At the r2SCAN level, ScNi$_2$Si$_2$ [I4/mmm, no. 139] (remark: not checked against measurements) shows an a-axis ρ₀λ figure of merit in the constant-mean-free-path approximation of 11.4 ×10⁻¹⁶ Ω m², a c-axis ρ₀λ figure of merit in the constant-mean-free-path approximation of 6.54 ×10⁻¹⁶ Ω m² and an orientation-averaged ρ₀λ figure of merit in the constant-mean-free-path approximation of 9.14 ×10⁻¹⁶ Ω m².
At the transition-state theory with Eckart tunneling on ωB97M-V//ωB97X-D3(BJ) level, the gas-phase reaction RuO4 + cyclo[NHSiH2NHSiH2] → RuO3(cyclo[NSiH2NHSiH2])(OH) (second reactant: a molecular model of a silazane ring of two Si; surface modeled: silicon nitride) (remark: not checked against measurements; a structure keeps a stray imaginary mode; spin-contaminated) shows a base-10 logarithm of the high-pressure-limit probability of reaction per collision at 100 °C of -23.6, a base-10 logarithm of the high-pressure-limit probability of reaction per collision at 200 °C of -19.7, a base-10 logarithm of the high-pressure-limit probability of reaction per collision at 300 °C of -17.1 and a base-10 logarithm of the high-pressure-limit probability of reaction per collision at 400 °C of -15.2.
According to vdW-DF-cx, the bcc W(110) / one sheet of h-BN / bcc W(110) junction (ordered from the bottom up, 7:9:7 surface-cell coincidence, maximum strain 1.6%, close-packed rows of each crystal rotated from the preceding one's by 6° then 6°, zigzag rows for the 2D layer) (remark: the same calculation in r2SCAN missed its lab check; an idealized interface; a layer is distorted or partly rebuilt) has a work of adhesion (between the h-BN and the upper W) of 1.45 J/m².
According to LAK on r2SCAN geometries, ZnO (hexagonal, P63mc) with 6.25% Be occupancy on the Zn site (2.6×10²¹ cm⁻³) (periodically repeated neutral dopants, lattice constants fixed at the undoped r2SCAN values, no SOC) (remark: not checked against measurements) has a ratio of free-carrier concentration in the host bands to dopant concentration of 0.00.
According to transition-state theory on HSE06-D3(BJ)//r2SCAN+rVV10 with a CCSD(T) cluster correction, the reaction O-H* + BCl3 → O-BCl2* + HCl (first ligand exchange) on OH-functionalized Si(100)-(2×1) with one OH/H pair on each dimer, identically oriented throughout the row (A$_{cell}$ = 1.18 nm²) (remark: r2SCAN+rVV10 missed its lab check on barriers) has a base-10 log of the elementary-step rate constant, in s⁻¹, from the adsorbed initial state at 400 °C of 5.1.
According to transition-state theory on r2SCAN+rVV10, bis(ethylcyclopentadienyl)ruthenium adsorbed on a full inhibitor layer of bis(dimethylamino)dimethylsilane (bound by SiMe2(NMe2)2 → SiC4H12N* + C2H6N*; 1.3 per nm²) on pristine W(110) (1.48 nm² supercell, gas pressure 10 Pa) (remark: not checked against measurements; with estimated vibrations) has a log10 θ$_{mol}$,eq (fractional, non-reactive) at 250 °C of -7.8.
According to optB88-vdW//r2SCAN+rVV10, tetrakis(dimethylamido)hafnium adsorbed on a full inhibitor layer of hexanethiol (bound by HexSH + OH* → C6H13S* + H2O; 4.2 per nm²), less one molecule per cell, on a-HfO$_2$ with a surface OH coverage of 6.7 per nm² (in-plane cell area 1.19 nm²) (remark: not checked against measurements; one patch of a glass that a learned potential made; the reference layer relaxed to a lower form) has an energy of molecular adsorption, with negative values meaning bound of -1.10 eV.
At the harmonic transition-state theory on r2SCAN+rVV10//rev-vdW-DF2 level, the reaction NH2* + NH* → NH3* + N* on N/Ti-terminated TiN(100) (remark: the same calculation in rev-vdW-DF2 missed its lab check on barriers; a lower minimum than the products' lies just after the saddle) shows a 300 °C reverse rate constant per site at unit coverages, log10(k/s⁻¹) of 12.0.
At the harmonic transition-state theory on RPBE//rev-vdW-DF2 level, dissociation of adsorbed AlClF$_2$ into AlF$_2$* and Cl* on Al-terminated Al$_3$Ta(110) shows a log10(k$_1$/s⁻¹), forward step, T = 200 °C of 6.2, a log10(k$_1$/s⁻¹), forward step, T = 300 °C of 7.4, a log10(k$_1$/s⁻¹), forward step, T = 400 °C of 8.2, a 300 °C reverse rate constant per site at unit coverages, log10(k/s⁻¹) of 12.1 and a log10 of the fraction of gas-phase collisions with the surface that lead to reaction at 300 °C of 0.0.
According to transition-state theory on r2SCAN+rVV10, the reaction Al-O + H2O → Al-OH + H-O of one molecule with one Al-O bond in non-crystalline Al$_2$O$_3$ (for one 1.72 Å Al–O bond chosen for its low-energy transition state, attacked Al coordinated by 4 O, leaving O by 3 Al, Al–O–Al angles 127° and 148° to that bond) (remark: not checked against measurements; a learned potential made the glass; other bonds change too; includes the molecule's move from another atom, where it may react more easily; the attacked bond doesn't fully break; a higher saddle may lie on the way; no tunnelling or back reaction) has a pre-exponential factor including the ZPE term at 25 °C (log10 of the value in s⁻¹) of 13.9, a pre-exponential factor including the ZPE term at 400 °C (log10 of the value in s⁻¹) of 13.3 and a pre-exponential factor including the ZPE term at 900 °C (log10 of the value in s⁻¹) of 13.1.
According to RPBE, a single Ru adatom on Co(0001) with Zn in a quarter of its top layer (remark: the added element's arrangement is assumed) has a shortest adatom–Co bond length at the global-minimum site of 2.38 Å, a z$_{ad}$ − z$_{top}$(clean) at the lowest-energy site of 1.43 Å, an atoms-in-molecules (AIM) charge at the lowest-energy site of -0.15 e and an adatom spin moment magnitude (Hirshfeld) at the preferred adsorption site of 2.10 Bohr magnetons.
At the r2SCAN+rVV10 level, an isolated Zr atom on free-standing Stone-Wales-defected graphene (adatom at its binding site) (remark: this method missed its lab check; the atom heals the defect) shows a normal distance to the central plane of the 2D layer of 2.01 Å.
At the r2SCAN with half a core hole level, an O atom (neighbours Ga at 1.87 Å (which has 4 O), In at 2.11 Å (5 O), In at 2.22 Å (5 O)) in amorphous 10:1:1 indium-gallium-zinc oxide (undefected host, quenched structure no. 1, broadening width 1 eV, energies corrected to reproduce the experimental peak in ZnO) (remark: such values missed their lab check; a learned potential made the glass) shows a photon energy at which the O K-edge absorption cross section first reaches 0.25 Mb of 531.55 eV, an intensity-weighted mean energy of the O K-edge absorption (528–548 eV) of 538.31 eV, an oxygen K-edge absorption peak energy (1st of 3 peaks) of 533.2 eV, an energy of the 2nd of 3 peaks in the O K-edge XANES of 535.3 eV and an O K-edge absorption peak energy (3rd of 3 peaks) of 541.0 eV.
According to r2SCAN, an O atom (of a hydroxyl; neighbours Zn at 1.98 Å (which has 4 O), Zn at 2.03 Å (4 O), In at 2.31 Å (4 O); H at 1.000 Å; 1.0 Å from the defect) at interstitial H (charge -1; as a hydroxyl; nearest metals Zn at 2.5 Å, Ga at 2.6 Å, Zn at 2.6 Å, Ga at 2.8 Å and In at 2.8 Å) in amorphous InGaZnO$_4$ cooled from the melt at 270 K/ps (remark: such values missed their lab check; a learned potential made the glass; it may ionize in a larger cell; metals trap two of the electrons, and in HSE06 such forms are almost never as stable as charge +1) has a C_Q(¹⁷O) of -3.94 MHz and an asymmetry parameter of the nuclear quadrupole interaction of 0.80.
According to PBEsol, vacancy-assisted diffusion of substitutional Ni on Ta sites in Ta [Im$\bar{3}$m, no. 229] (path: the lowest for long-range travel) (remark: this method missed its lab check) has a pressure derivative of the migration barrier, dE_m/dP of 2.5 Å³, a strain derivative of the migration barrier for biaxial strain in the (110) plane (tensile positive), minimum over orientations of -46 meV/%, a dE_m/dε for in-plane biaxial strain, (110) plane (ε > 0 in tension, max. over orientations) of -14 meV/% and a slope of the hopping barrier versus tensile strain for uniaxial loading along [100] of -8 meV/%.
At the one-shot HSE06 on r2SCAN+rVV10 orbitals and geometries level, an isolated slab with 5 metal-atom layers built from bulk P42/nmc ZrO$_2$ in the (101) orientation (Miller indices referred to a 3.6 × 3.6 × 5.2 Å cell, 1 NH$_3$ adsorbed per 45 Å² surface cell on each side) (remark: not checked against measurements; sensitive to the arrangement of H; the k-mesh can miss a band edge) shows an EA (bulk band edge, mean of both faces) of 1.06 eV.